## reaction WH2Cp2(g) + 4/17 (CH3)3CNH2(g) → W(s) + 62/17 CH3CCH(g) + 2/17 N2(g)
ωB97M-V with measured sublimation enthalpies results
remark: this method missed its lab check
heat of reaction at 298 K (ΔH): 4.40 eV

## reaction Rh(hfac)(CO)2(g) + 5/4 HCHO(g) → Rh(s) + 2 CF3CHO(g) + 1/2 C2H2(g) + 13/4 CO(g) + 1/4 H2(g), hfac: hexafluoroacetylacetonate
CCSD(T) with measured sublimation enthalpies results
heat of reaction at 298 K (ΔH): 2.18 eV

## the reaction [Al(CH3)2Cl]2(g) + 1/3 [CuI]3(g) → Cu(s) + Al(CH3)2I(g) + Al(CH3)Cl2(g) + CH3(g)
ωB97M-V with measured sublimation enthalpies results
remark: this method missed its lab check
heat of reaction at 298 K (ΔH): 2.48 eV

## reaction Ru(acac)3(g) + 69/4 O2(g) → Ru(s) + 15 CO2(g) + 21/2 H2O(g), acac: acetylacetonate
ωB97M-V with measured sublimation enthalpies results
remark: this method missed its lab check
heat of reaction at 298 K (ΔH): -74.67 eV